Task: estimate the PET-OMAD-S (machine-learned potential) result for Mg2CdC3N6 [C2/m].
Answer: transverse sound velocity vt of the polycrystalline aggregate 2.923 km s⁻¹ and Debye characteristic temperature from elastic data 434.0 K

Q: What does PET-OMat-S (machine-learned potential) give for CdAlInS4 [I-4]?
A: The transverse sound velocity vt of the polycrystalline aggregate is 1.669 km s⁻¹ and the Debye characteristic temperature from elastic data is 185.3 K.

Q: What does HSE give for ZnSbO2I [P21/m] (remark: doubtful: it relaxed to a cell whose proportions differ from the given one's by over 8%)?
A: The transverse sound velocity vt of the polycrystalline aggregate is 1.506 km s⁻¹ and the Debye characteristic temperature from elastic data is 175.7 K.

Task: estimate the r²SCAN result for Al2H5F [C2].
Answer: transverse sound velocity vt of the polycrystalline aggregate 5.153 km s⁻¹ and Debye characteristic temperature from elastic data 806.5 K

Task: estimate the SG4 result for ordered Ga0.2Al0.8N [Imm2].
Answer: transverse sound velocity vt of the polycrystalline aggregate 5.434 km s⁻¹ and Debye characteristic temperature from elastic data 818.9 K

Q: What does PET-OMAD-S (machine-learned potential) give for CaTlInBrCl3 [Cm]?
A: The transverse sound velocity vt of the polycrystalline aggregate is 1.257 km s⁻¹ and the Debye characteristic temperature from elastic data is 132.8 K.

Q: What does PET-MAD-S 1.6 (machine-learned potential) give for Rb2SrSnPbSe4 [Cm]?
A: The transverse sound velocity vt of the polycrystalline aggregate is 1.427 km s⁻¹ and the Debye characteristic temperature from elastic data is 145.9 K.

Task: estimate the GGA-PBEsol result for FrRbAg2TeSe [C2/m].
Answer: transverse sound velocity vt of the polycrystalline aggregate 1.603 km s⁻¹ and Debye characteristic temperature from elastic data 165.8 K

Q: What does GGA-PBEsol give for AgHg2GaSeS3 [Cm]?
A: The transverse sound velocity vt of the polycrystalline aggregate is 1.639 km s⁻¹ and the Debye characteristic temperature from elastic data is 191.0 K.

Task: estimate the GGA-PBEsol result for Ga2Si2O7 [C2/m].
Answer: transverse sound velocity vt of the polycrystalline aggregate 3.690 km s⁻¹ and Debye characteristic temperature from elastic data 565.8 K

Q: What does GGA-PBEsol give for ordered BeZnTe0.5S1.5 [Pm]?
A: The transverse sound velocity vt of the polycrystalline aggregate is 3.170 km s⁻¹ and the Debye characteristic temperature from elastic data is 397.3 K.

Task: estimate the PET-OMAD-S (machine-learned potential) result for GaB3AsBi3 [Cm].
Answer: transverse sound velocity vt of the polycrystalline aggregate 2.332 km s⁻¹ and Debye characteristic temperature from elastic data 280.7 K

Q: What does rigid-ion Morse (force field) give for SrCaSn3O8 [Cm]?
A: The transverse sound velocity vt of the polycrystalline aggregate is 2.843 km s⁻¹ and the Debye characteristic temperature from elastic data is 388.2 K.

Q: What does r²SCAN give for Sn3Ge3Se3STe2 [Cm]?
A: The transverse sound velocity vt of the polycrystalline aggregate is 1.822 km s⁻¹ and the Debye characteristic temperature from elastic data is 200.1 K.

Q: What does GGA-PBEsol give for SrCa2Cd3Se6 [C2]?
A: The transverse sound velocity vt of the polycrystalline aggregate is 2.225 km s⁻¹ and the Debye characteristic temperature from elastic data is 254.3 K.

Q: What does PET-MAD-S 1.6 (machine-learned potential) give for Ba5RaAs3I3 [Cm]?
A: The transverse sound velocity vt of the polycrystalline aggregate is 1.606 km s⁻¹ and the Debye characteristic temperature from elastic data is 152.4 K.

Task: estimate the MACE-MPA-0 (machine-learned potential) result for Ta2VIr3Rh3Zn3 [Imm2].
Answer: transverse sound velocity vt of the polycrystalline aggregate 2.555 km s⁻¹ and Debye characteristic temperature from elastic data 349.4 K

Q: What does r²SCAN+D3(BJ) give for Y2AsPSe8 [C2]?
A: The transverse sound velocity vt of the polycrystalline aggregate is 1.704 km s⁻¹ and the Debye characteristic temperature from elastic data is 191.1 K.

Q: What does DFT-LDA give for SnCdSeTe [P4mm]?
A: The transverse sound velocity vt of the polycrystalline aggregate is 1.806 km s⁻¹ and the Debye characteristic temperature from elastic data is 203.2 K.

Task: estimate the PET-OMAD-S+D3(BJ) (machine-learned potential) result for Ba2CuAgCd2S5 [Cm].
Answer: transverse sound velocity vt of the polycrystalline aggregate 2.017 km s⁻¹ and Debye characteristic temperature from elastic data 241.2 K

Task: estimate the PET-OMAD-S (machine-learned potential) result for Cd3Hg3Se2Te3S [Cm].
Answer: transverse sound velocity vt of the polycrystalline aggregate 1.386 km s⁻¹ and Debye characteristic temperature from elastic data 148.6 K

Q: What does GGA-PBEsol give for InGaBSb3 [Cm]?
A: The transverse sound velocity vt of the polycrystalline aggregate is 2.396 km s⁻¹ and the Debye characteristic temperature from elastic data is 266.9 K.

Task: estimate the r²SCAN result for Au3NbSe2Te2 [Cmm2].
Answer: transverse sound velocity vt of the polycrystalline aggregate 1.513 km s⁻¹ and Debye characteristic temperature from elastic data 162.7 K

Q: What does HSE06+D3(BJ) give for Hg2AsI2 [P-1]?
A: The transverse sound velocity vt of the polycrystalline aggregate is 1.130 km s⁻¹ and the Debye characteristic temperature from elastic data is 118.1 K.

Q: What does PET-OMat-S (machine-learned potential) give for Ag2CdSiSe2S2 [Pc]?
A: The transverse sound velocity vt of the polycrystalline aggregate is 1.778 km s⁻¹ and the Debye characteristic temperature from elastic data is 205.0 K.

Q: What does GGA-PBEsol give for TaCr2N [Cmmm]?
A: The transverse sound velocity vt of the polycrystalline aggregate is 2.992 km s⁻¹ and the Debye characteristic temperature from elastic data is 444.5 K.

Q: What does r²SCAN give for Ba2CdBi2 [Cmc21]?
A: The transverse sound velocity vt of the polycrystalline aggregate is 1.539 km s⁻¹ and the Debye characteristic temperature from elastic data is 148.6 K.

Task: estimate the GGA-PBEsol result for Ti3CoRh2 [P4/mmm].
Answer: transverse sound velocity vt of the polycrystalline aggregate 2.701 km s⁻¹ and Debye characteristic temperature from elastic data 377.1 K

Task: estimate the PET-MAD-S 1.6 (machine-learned potential) result for ordered TaPTe0.25Se0.75 [C2].
Answer: transverse sound velocity vt of the polycrystalline aggregate 2.798 km s⁻¹ and Debye characteristic temperature from elastic data 352.3 K

Task: estimate the GGA-PBEsol result for ordered In0.4Ga0.2Al0.4P [I-4m2].
Answer: transverse sound velocity vt of the polycrystalline aggregate 3.260 km s⁻¹ and Debye characteristic temperature from elastic data 384.5 K

Q: What does HISS give for Mg2Sc2N2SO [I4/mmm]?
A: The transverse sound velocity vt of the polycrystalline aggregate is 5.703 km s⁻¹ and the Debye characteristic temperature from elastic data is 815.0 K.

Task: estimate the MACE-MPA-0 (machine-learned potential) result for Nb3CuAu2Zn6 [Cmmm].
Answer: transverse sound velocity vt of the polycrystalline aggregate 2.184 km s⁻¹ and Debye characteristic temperature from elastic data 292.4 K